DFT results

According to harmonic transition-state theory on rev-vdW-DF2, the reaction SiHCl* → SiCl* + H* on Mo/Si-terminated tetragonal MoSi2(110) (remark: this method missed its lab check on barriers; no saddle was found on the path) has a base-10 logarithm of the forward reaction rate constant in s⁻¹ at 200 °C of 13.0, a base-10 logarithm of the forward reaction rate constant in s⁻¹ at 300 °C of 13.1, a base-10 logarithm of the forward reaction rate constant in s⁻¹ at 400 °C of 13.1 and a log10 of the reverse rate constant in s⁻¹ at 300 °C, per site at unit coverages of 12.6. At the r2SCAN level, He hopping between interstitial positions in alpha-Ti (P6_3/mmc) (path: the lowest for long-range travel) (remark: a rival form or path lies close; the same calculation in PBEsol missed its lab check) shows a lowest principal component of the activation elastic dipole tensor, transition state minus the orientation average of the ground state (positive if the crystal expands) of -1.8 eV, a second-largest eigenvalue of the migration dipole tensor P_sad − ⟨P_gs⟩, ground state averaged over its orientations, positive sign for dilation of -0.5 eV and a largest principal value of the saddle-point elastic dipole tensor relative to the orientationally averaged ground-state dipole tensor (positive for lattice expansion) of 2.5 eV. At the r2SCAN level, S at an interstitial site in GaP (most stable configuration on the diffusion path) (remark: not checked against measurements) shows a lowest eigenvalue of the elastic dipole tensor in charge state 0 (positive for lattice expansion) of 4.8 eV, an intermediate eigenvalue of the elastic dipole tensor in charge state 0 (positive for lattice expansion) of 6.9 eV and a highest principal component of the elastic dipole tensor, P_max (charge state 0, positive for expansion of the host) of 24.5 eV. At the rev-vdW-DF2 level, the reaction Cu(P(CH3)3)(Cp)* + H* → Cu(P(CH3)3)* + CpH* on Al/Cu-terminated θ-CuAl2(101) (remark: this method puts whole depositions too far uphill; a bond is so stretched that an adsorbate may be little more than its pieces) shows a reaction energy with each species adsorbed separately of -0.58 eV. According to B3LYP-D4/C-PCM, the third intermediate in the aqueous cleavage of the Si-Si bond of SiF3-SiH(SiH3)2 (a cluster model of silicon) by OH⁻ (3 further explicit waters, etchant at 1 mol/L, associative path; at this point: with the bond broken and a new group on the center) has a Si–Si distance to the leaving group of 4.727 angstrom, a new-bond length d(Si–O) of 1.556 angstrom and a ∠(new ligand–central atom–leaving group) of 64 degrees. At the r2SCAN+rVV10 level, a gain peak (mostly the O-H stretch of hydrogen-bonded OH bonded to Si) in the infrared difference spectrum (after less before, reacting groups only, field normal to the surface, 20 cm-1 line width) of the step Hf-O-H* + Hf(NMe2)4 → Hf-O-Hf(NMe2)3* + HNMe2 (earlier: HfCl4 binds at O-H and loses Cl as HCl, then H2O replaces the grafted group's Cl with OH, releasing HCl (three times)) on hydroxylated α-cristobalite SiO2(101) (single silanols, 4.9 OH/nm²) (1.6 nm² supercell) (remark: not checked against measurements; the product may have lower forms) shows an increase in infrared intensity per cell (equivalent single line of the same height) of 1200 km/mol. At the r2SCAN on r2SCAN+rVV10 geometries level, a free-standing (100) film of 6 cation layers cut from cubic (Fm-3m) HfO2 (with 1 H2O taken up on each face per 25 Å² cell) (remark: the same calculation in r2SCAN+rVV10 missed its lab check; the film left that phase as it relaxed, and what it became depends on the search; the bare film was held to its symmetry) shows an energy of adsorption on the initially bare film, per H2O (negative when energetically favoured) of -4.520 eV. According to HSE06 on r2SCAN geometries, GaAlAs2 (P-4m2) containing 1.4×10²¹ Si atoms/cm³ in place of 6.25% of the As atoms (ordered-alloy model without spin-orbit coupling, periodic arrangement of neutral dopant atoms, undoped bulk r2SCAN cell dimensions) (remark: this method missed its lab check) has a calculated doping-induced change in the separation of the host-like conduction and valence band edges of -0.113 eV.